bare W(110), surface W atom (bonded to H and 10 W, and to As of the adsorbate; level with the adsorbate-free surface's top heavy atom; one of 3 alike) beside reacted AsH3 (split into As (on W) and 3 × H (on W)), coverage 0.88 per nm²
functional: PBEsol ΔSCF on r2SCAN+rVV10 geometries
remark: its lab check passed, but had no case like this; other products may be lower
Fermi-referenced W 4f7/2 XPS binding energy calibrated to a single measured peak: 31.28 eV
W 4f7/2 binding energy shift relative to the substrate peak: -0.11 eV